Simulation summary

[rev-vdW-DF2] orthorhombic intermetallic Ti4Al (100) [Imma], film thickness 6.6 Å: E_vac − EF = 4.16 eV
[r2SCAN] tetragonal MgSO4 (110) [I41/amd], film thickness 4.7 Å: surface energy σ = 0.52 J/m2
[HSE06] Ba3CaCo2Na2N2 [Fmmm] (remark: doubtful: the cell and its end members may not have kept one structure): ΔH_mix relative to Ba2CoNaN (P4/mmm) and Ca2CoNaN (P4/mmm) = 31.14 meV per atom
[HISS] tetragonal intermetallic IrCo (001) [I41/amd], film thickness 7.4 Å: calculated Eg = 0.00 eV
[LDA] monoclinic ordered Cd0.125Zn0.875S [Pm], point defect Se_S (site 6 of 8), substitution level 1/16 (remark: doubtful: it includes the strain energy of another functional's geometry): substitution energy E_sub = 0.57 eV
[LAK] monoclinic intermetallic W2Co3CuNi2 [C2] (remark: doubtful: it includes the strain energy of another functional's geometry): ΔH_mix relative to W2Co3Ni3 (R32) and W2Co3Cu3 (R32) = -9.718 meV per atom
[PBEsol] hexagonal intermetallic Zr3RhNi2Ga3 [P-62m]: frequency of the lowest Γ-point optical mode (negative values denote imaginary frequencies) = 125.1 cm⁻¹
[r²SCAN+SOC] hexagonal hafnium zirconium molybdenum nitride HfZrMoN3 [P-6m2], point defect Ta_Zr (site 1 of 2), substitution level 1/8: average DOS within approximately ±0.4 eV of the Fermi level = 0.495 states/eV per atom
[HSE06] intermetallic AuCu8, thin film exposing the (101) face, slab thickness ca. 10 Å, Miller indices {311} referred to the underlying cubic lattice: calculated Eg = 0.00 eV
[HSE06] tetragonal zirconium sulfide ZrS [I41md], point defect Hf_Zr, substitution level 1/18: calculated largest eigenvalue gap in the neighborhood of the Fermi level = 0.336 eV, calculated energy of the lowest unoccupied state relative to the highest occupied state = 0.336 eV; vs measured: undoped ZrS (NaCl type, Fm-3m): band gap = 0 eV (a metal, no gap)
[LDA] monoclinic cesium rubidium copper arsenide CsRb3Cu2As2 [Pm]: calculated largest eigenvalue gap in the neighborhood of the Fermi level = 0.675 eV, calculated energy of the lowest unoccupied state relative to the highest occupied state = 0.675 eV
[HSE06] orthorhombic B2NP (110) [Pmc21], film thickness 12.5 Å: surface energy σ = 0.45 J/m2
[PBEsol] hexagonal intermetallic ScPtSn (11-20) [P63mc], film thickness 9.0 Å: average DOS within approximately ±0.2 eV of the Fermi level = 0.639 states/eV per atom
[r2SCAN] tetragonal intermetallic Zr4AuIn3 [P4/mmm], point defect v_In^0 (site 1 of 2), 32-atom supercell: average DOS within approximately ±0.4 eV of the Fermi level = 0.696 states/eV per atom
[vdW-DF] PbO [Pnma], sheet, 2 layers: energy of cleavage = 0.29 J/m2
[r2SCAN] HfMoN2 [P-6m2], neutral Mo interstitial, 32-atom cell, from the pure elements: energy of formation = 4.45 eV
[HSEsol] orthorhombic barium zinc germanide Ba4Zn3Ge [Pmm2]: average DOS within approximately ±0.4 eV of the Fermi level = 0.765 states/eV per atom
[r²SCAN+D3(BJ)-ATM] monoclinic niobium vanadium carbide NbVC (010) [C2/m], film thickness 6.0 Å: E_vac − EF = 3.35 eV
[optB88-vdW] cubic intermetallic InGa2 [Fd-3m] (remark: doubtful): average DOS within approximately ±0.4 eV of the Fermi level = 0.469 states/eV per atom
[OFR2] tetragonal intermetallic Ti2Rh [I4/mmm]: average DOS within approximately ±0.4 eV of the Fermi level = 0.616 states/eV per atom
[PET-OMat-S (machine-learned potential)] orthorhombic intermetallic V6CrOs3Ru2 [Immm]: polycrystalline shear wave velocity = 3.049 km s⁻¹, Debye characteristic temperature from elastic data = 426.8 K
[r2SCAN] tetragonal hafnium ruthenium germanide Hf2RuGe2 [P4/mbm], point defect v_Ru^0, 30-atom supercell, elemental reference states: energy of formation = 2.27 eV
[LDA] La3Ga3Al8 [Immm], Si substituting for Ga (10-fold site), 1 in 9 (remark: doubtful: it includes the strain energy of another functional's geometry): substitution energy E_sub = 0.42 eV
[HSEsol] tetragonal intermetallic HfRh6Sn [P4/mmm]: average DOS within approximately ±0.4 eV of the Fermi level = 0.483 states/eV per atom